When the gas-phase ligand-exchange reaction PtCl2(CO)2 + GeH4 → PtHCl(CO)2 + GeH3Cl is calculated with ωB97X-D3(BJ), the TS entropy at 298 K and 1 bar relative to separated reactants (singlet pathway, step 1 of 2) is -140.9 J/(mol K) and the ZPE(TS) − ΣZPE(separated reactants) for step 1 of 2 on the singlet path is 2.6 kJ/mol.
We ran ωB97X-D3(BJ) on the gas-phase ligand-exchange reaction IrF6 + In(CH3)3 → Ir(CH3)F5 + In(CH3)2F and found that its transition-state entropy at 298 K and 1 bar (relative to the separated reactants, quartet path, step 2 of 2) is -152.9 J/(mol K) and its zero-point contribution to the transition-state enthalpy (relative to the separated reactants, quartet path, step 2 of 2) is 0.7 kJ/mol.
When the gas-phase silylation Ni(CH2CHCH2)Cp + Si2Cl6 → Ni(SiCl3)Cp + SiCl3CH2CHCH2 is calculated with ωB97X-D3(BJ), the TS entropy at 298 K and 1 bar relative to separated reactants (singlet pathway, step 2 of 2) is -199.5 J/(mol K) and the ZPE(TS) − ΣZPE(separated reactants) for step 2 of 2 on the singlet path is 3.6 kJ/mol.
We ran ωB97X-D3(BJ) on the gas-phase ligand-exchange reaction WO2Cl2 + Ga(CH3)3 → WO2(CH3)Cl + Ga(CH3)2Cl and found that its activation entropy on the singlet pathway, T = 298 K, p = 1 bar, separated-reactant reference is -200.9 J/(mol K) and its ZPE(TS) − ZPE(reactants), singlet path, reactants at infinite separation is 7.3 kJ/mol.
We ran ωB97X-D3(BJ) on the gas-phase ligand-exchange reaction WH(O)2Cl + AlH3 → WH2(O)2 + AlH2Cl and found that its TS entropy at 298 K and 1 bar relative to separated reactants (singlet pathway, step 1 of 2) is -152.2 J/(mol K) and its ZPE(TS) − ΣZPE(separated reactants) for step 1 of 2 on the singlet path is 10.0 kJ/mol.
When the gas-phase silylation Pt(CH3)3Cp + SiH4 → Pt(SiH3)(CH3)2Cp + CH4 is calculated with ωB97X-D3(BJ), the TS entropy at 298 K and 1 bar relative to separated reactants (singlet pathway, step 1 of 2) is -171.6 J/(mol K) and the ZPE(TS) − ΣZPE(separated reactants) for step 1 of 2 on the singlet path is 9.2 kJ/mol.
When the gas-phase ligand exchange Mo(CH3)3F3 + Al(CH3)3 → Mo(CH3)4F2 + Al(CH3)2F is calculated with ωB97X-D3(BJ), the TS entropy at 298 K and 1 bar relative to separated reactants (singlet pathway, step 2 of 2) is -202.9 J/(mol K) and the ZPE(TS) − ΣZPE(separated reactants) for step 2 of 2 on the singlet path is 8.3 kJ/mol.